With the Wannier-Mott model (on r2SCAN's masses and permittivity), we obtain for ilmenite-type ZnSnO3 (remark: by the Wannier-Mott model) a calculated binding energy of the exciton that the optical gap counts of 0.17 eV.

Calculations on Cu2 O7 Sr4 (P21/c, monoclinic) with TASK yield a calculated excess of the least direct gap over the band gap in TASK of 0.09 eV.